Simulation summary

Q: What does r2SCAN give for the Cr-Rh compound CrRh$_{5}$ [No. 65]?
A: The volume is 13.6 Å³/atom.

Q: What does r2SCAN+rVV10 give for rubidium manganese oxide (RbMnO$_{4}$) [No. 14]?
A: The net moment is 0.00 μB/atom.

Q: What does r2SCAN give for Fe5Ge2 [C2/m]?
A: The net moment is 1.87 μB/atom.

Task: estimate the r2SCAN result for the (111) surface of Sc2Ti2O7 [C2/m].
Answer: ionization energy 6.93 eV